DFT results

Q: What does HISS give for vacant O site near the boundary between non-crystalline La$_{2}$O$_{3}$ and non-crystalline SiO$_{2}$ (within a-SiO$_{2}$, 6.0 Å beyond interface 1, first shell of 2 Si) (remark: one site in one model; one charge is only metastable; the same calculation in HSE06 missed its lab check)?
A: The transition level above valence band of amorphous La2O3 (0/-1) is 6.92 eV and the transition level above valence band of amorphous La2O3 (0/-2) is 5.95 eV.

Task: estimate the TASK result for vacant O site near the boundary between non-crystalline La$_{2}$O$_{3}$ and non-crystalline HfO$_{2}$ (1.5 Å from interface 2 in a-La$_{2}$O$_{3}$, coordinated by 1 Hf and 2 La) (remark: one site in one model; a lower structure may be missing; the same calculation in HSE06 missed its lab check).
Answer: transition level above valence band of amorphous La2O3 (+2/+1) 3.35 eV